| Formula | Symmetry | Case | Functional | Remark | Result |
|---|---|---|---|---|---|
| Sc3Pd2 | P4/mmm | (101) surface, 12.8 Å film | HSE06 hybrid DFT | - | N(E) within ~0.2 eV of E_F 0.706 states/eV per atom |
| Nb2VAu | P4/mmm | (110) surface, 11.4 Å film | GGA-PBEsol | doubtful | N(E) within ~0.2 eV of E_F 0.912 states/eV per atom |
| Zr4PtZn | C2/m | (100) surface, 16.3 Å film | GGA-PBEsol | - | N(E) within ~0.2 eV of E_F 1.114 states/eV per atom |
| AuPd₅Mg₄ | P4/mmm | (101) face, 12.6-Å-thick slab | GGA-PBEsol | - | N(E) within ~0.2 eV of E_F 0.315 states/eV per atom |
| Mg2ScPd2 | P-3m1 | - | rev-vdW-DF2 | - | N(E) within ~0.2 eV of E_F 0.550 states/eV per atom |
| CrB-type manganese monoboride | - | (100) face, 5.8-Å-thick slab | r2SCAN meta-GGA | - | N(E) within ~0.2 eV of E_F 0.470 states/eV per atom; spin polarization near the Fermi level -32.52 %; largest local magnetic moment (spin contribution) 3.503 μB |
| Al₄CoIr₂ | R3̄m | - | HSE06 hybrid DFT | - | N(E) within ~0.2 eV of E_F 0.422 states/eV per atom |
| Zr₄CN₃ | P4/mmm | (110) face, 11.5-Å-thick slab | DFT-LDA | - | N(E) within ~0.2 eV of E_F 0.363 states/eV per atom |
| BiCuSr | R3m | (112̄0) face, 6.9-Å-thick slab | GGA-PBEsol | - | N(E) within ~0.2 eV of E_F 0.293 states/eV per atom |
| Zr2CoNi | P21/m | - | HSE06 hybrid DFT | - | N(E) within ~0.2 eV of E_F 0.656 states/eV per atom |
| ZnRh₂Mg₂ | P4/mbm | (101) face, 13.2-Å-thick slab | r2SCAN+D3(BJ)-ATM | doubtful | N(E) within ~0.2 eV of E_F 0.489 states/eV per atom |
| SnAuCu | I4/mmm | (100) face, 8.2-Å-thick slab | DFT-LDA | doubtful | N(E) within ~0.2 eV of E_F 0.361 states/eV per atom |
| BiTi | P4/nmm | - | rev-vdW-DF2 | - | N(E) within ~0.2 eV of E_F 0.831 states/eV per atom; mean magnitude of the group velocity on the Fermi surface 3.921 10⁵ m/s |
| MoSiC₂ | R3m | (112̄0) face, 6.2-Å-thick slab | GGA-PBEsol | - | N(E) within ~0.2 eV of E_F 0.375 states/eV per atom |
| Ru₄NbY₃ | P4/mmm | - | HSE06 hybrid DFT | - | N(E) within ~0.2 eV of E_F 0.316 states/eV per atom |
| SrLaNiO4 | I4mm | - | r2SCAN meta-GGA | - | N(E) within ~0.2 eV of E_F 0.126 states/eV per atom; spin polarization near the Fermi level 99.67 %; largest local magnetic moment (spin contribution) 1.013 μB |